Computed values

r2SCAN+rVV10 gives C$_{18}$H$_{12}$N$_2$O (Pc) a mean Bader charge (C) of 0.16 e, a mean Bader charge (H) of 0.08 e, a mean Bader charge (O) of -1.23 e and a mean Bader charge (N) of -1.30 e.